According to rev-vdW-DF2, BaSrZr2O6 (barium strontium zirconium oxide) (space group Amm2) (remark: doubtful: it includes the strain energy of another functional's geometry) has an E_f of -3.52 eV/atom.